Calculated properties

Formula; Space group; System; Functional; Remark; Result
polar orthorhombic (Pca21) ZrO2 with Ca on 3.12% of the cation sites and compensating vacancies on 1.56% of the O sites; -; (111) film at -2% biaxial strain, one quasi-random Zr31CaO63 cell; DFT (PBEsol); not checked against measurements; "mean static dielectric constant at fixed strain 25.7; out-of-plane static relative permittivity of the film, strain-clamped 27.4; orientationally averaged ε_∞ 5.44; low-frequency dielectric constant along [100], the long axis, at constant strain 21.5; static relative permittivity ε_r along the b axis at constant strain 26.5; static dielectric constant parallel to the polarization axis c at constant strain 29.0"
C; Fd-3m; substitutional Mo dopant, total spin moment of 0 μB in the +2 charge state and 1 μB in the +1 charge state; DD-r2SCAN; -; "offset ΔQ of the potential energy curve minima for charge states +2 and +1 5.49 amu^½ Å; maximum displacement of any atom between the q = +2 and q = +1 geometries 0.53 Å"
W(110) whose terrace holds 0.9 F atoms per nm²; -; etch step *WO + *F → WOF(g) (the W is an adatom, and takes F from the terrace), surface unit cell of 1.13 nm²; rev-vdW-DF2//r2SCAN+rVV10; not checked against measurements; E_rxn to the adsorbed product state -1.03 eV
HCl on Cu(111); -; -; r2SCAN+rVV10//rev-vdW-DF2; the same calculation in rev-vdW-DF2 missed its lab check; adsorption energy E_ads (negative = bound) -0.25 eV
β-Ga2O3 (C2/m) with In on 4.17% of the Ga sites (1.6×10²¹ cm⁻³); -; periodic array of neutral dopants, site beside 6 O, at the undoped r2SCAN lattice, site symmetry m, no spin-orbit coupling; r2SCAN meta-GGA; not checked against measurements; root-mean-square matrix element for electron scattering by dopants, multiplied by the cell volume, at wavevector transfer 0.67 Å⁻¹ and 1.21 eV from the band edge 3 eV Å³
Ti transport along the (10-11)/[1-210] symmetric tilt grain boundary in hexagonal close-packed Ru; -; -; RPBE; the same calculation in r2SCAN missed its lab check; "Arrhenius activation energy for diffusion along [1-210], including any point-defect formation term 3.50 eV; Arrhenius activation energy for diffusion along [10-1-2], including any point-defect formation term 4.15 eV; activation energy in the easiest direction minus the bulk value -1.23 eV; activation energy of the triple product sδD_gb minus that of bulk diffusion (easiest direction) -1.48 eV"
aqueous oxidation of the Si-H bond of Si(SiH3)(CH3)(OH)-H (a cluster model of silicon with carbon) by peracetic acid; -; stepwise oxidation mechanism, 3 additional explicit waters, etchant concentration 1 mol/L; r2SCAN-D4/SMD//B3LYP-D4; this method missed its lab check; "reactant-complex free energy at 25 °C, referenced to the free reactants 17.5 kJ mol⁻¹; G_rel of the 1st TS (forming Si–O bond, 25 °C, zero at separated reactants) 87.7 kJ mol⁻¹; free energy ΔG of the reaction intermediate referenced to infinitely separated reactants (adduct, 25 °C) 72.2 kJ mol⁻¹; ΔG(isolated reactants → TS2) at 25 °C (H-O forms while Si-H and O-O break in TS2) 69.0 kJ mol⁻¹; product-complex free energy at 25 °C, referenced to the free reactants -431.4 kJ mol⁻¹"
amorphous indium gallium zinc oxide with an atomic ratio of In:Ga:Zn = 2:1:2; -; "Ga atom (bonded to 5 O; 3.71 Å from the defect) at interstitial H (charge -1; as H on metal; nearest metals Ga at 1.7 Å, Ga at 1.8 Å, In at 2.7 Å, Zn at 3.0 Å and Ga at 3.3 Å)"; HSE06 on r2SCAN geometries; "such values missed their lab check; a learned potential made the glass; usually not the lowest form at this charge"; ⁷¹Ga quadrupole coupling constant (C_Q) -17.6 MHz